Calculated properties

At the HSE06 hybrid DFT level, a Ga vacancy near the interface between Al2O3 and As-terminated In0.5Ga0.5As(001) (5.4 Å toward the In0.5Ga0.5As interior from interface 2, at the lower, As-terminated (001) face of In0.5Ga0.5As against Al2O3, 4 As neighbour shell) (remark: one site in one model; one charge is only metastable; the defect moves or rebonds away from this site; includes a wider rearrangement of the stack; this method missed its lab check) shows a defect transition level (-1/-2) above E_V of In0.5Ga0.5As of 0.90 eV, an E_C − E_t (-1/-2, In0.5Ga0.5As) of -0.38 eV, an E(-1/-2) − E_V, with E_V of amorphous Al2O3 of 4.48 eV, a separation between the amorphous Al2O3 conduction-band edge and the -1/-2 trap level, E_C − E_t of 0.96 eV, a defect transition level (-1/-3) above E_V of In0.5Ga0.5As of 0.77 eV and an E_C − E_t (-1/-3, In0.5Ga0.5As) of -0.25 eV.